Q: What does HSE give for NaTl$_{2}$Ni$_{2}$F$_{7}$ in I4/mmm?
A: The sizes of the largest moments within atomic spheres (Ni) is 1.74 μB.

Task: estimate the HSE result for VOF in P21/c.
Answer: sizes of the largest moments within atomic spheres (V) 1.50 μB

Q: What does HSE give for AgS$_{2}$O$_{7}$ in P$\bar{1}$?
A: The sizes of the largest moments within atomic spheres (Ag) is 0.58 μB.

Task: estimate the HSE result for Cs$_{2}$NiICl$_{6}$ in I4/mmm.
Answer: sizes of the largest moments within atomic spheres (Ni) 1.34 μB and sizes of the largest moments within atomic spheres (I) 0.13 μB

Task: estimate the HSE result for CoMnCrO4 in P4122.
Answer: sizes of the largest moments within atomic spheres (Mn) 4.00 μB and sizes of the largest moments within atomic spheres (Cr) 2.48 μB

Task: estimate the HSE result for Ni3(O2)4 in R-3.
Answer: sizes of the largest moments within atomic spheres (Ni) 1.73 μB and sizes of the largest moments within atomic spheres (O) 0.23 μB

Task: estimate the HSE result for KFePdF$_{6}$ in P312.
Answer: sizes of the largest moments within atomic spheres (Fe) 4.13 μB and sizes of the largest moments within atomic spheres (Pd) 1.47 μB

Q: What does HSE give for Sr$_{2}$CuAtO$_{6}$ in C2/m?
A: The sizes of the largest moments within atomic spheres (Cu) is 0.77 μB.

Q: What does HSE give for BeMnSi$_{2}$O$_{6}$ in C2/c?
A: The sizes of the largest moments within atomic spheres (Mn) is 4.21 μB.

Task: estimate the HSE result for Ba$_{4}$Ag$_{6}$F$_{19}$ in I23.
Answer: sizes of the largest moments within atomic spheres (Ag) 0.52 μB and sizes of the largest moments within atomic spheres (F) 0.13 μB

Task: estimate the HSE result for La$_{9}$Ni$_{5}$O$_{19}$ in Fmm2.
Answer: sizes of the largest moments within atomic spheres (Ni) 1.64 μB and sizes of the largest moments within atomic spheres (O) 0.19 μB

Q: What does HSE give for BiMgZnO4 in Imma?
A: The sizes of the largest moments within atomic spheres (O) is 0.18 μB and the sizes of the largest moments within atomic spheres (Bi) is 0.11 μB.

Task: estimate the HSE result for TlCu(SeO$_{4}$)(OH) in P2$_{1}$/m.
Answer: sizes of the largest moments within atomic spheres (Cu) 0.77 μB

Task: estimate the HSE result for NiIrO$_{4}$ in P2/c.
Answer: sizes of the largest moments within atomic spheres (Ni) 1.56 μB, sizes of the largest moments within atomic spheres (Ir) 0.95 μB and sizes of the largest moments within atomic spheres (O) 0.33 μB

Q: What does HSE give for CuZnGe2O6 in C2/c?
A: The sizes of the largest moments within atomic spheres (Cu) is 0.77 μB.

Task: estimate the HSE result for Ti2Br3Cl3 in Pm.
Answer: sizes of the largest moments within atomic spheres (Ti) 0.74 μB